Simulation summary

isolated Mo adatom at the B-type step (triangular microfacet) on Ir(111) by GGA-PBEsol (remark: the same calculation in r2SCAN+rVV10 missed its lab check on metal adatoms) => adsorption energy at the base of the step, with respect to an isolated atom (negative means binding) -6.939 eV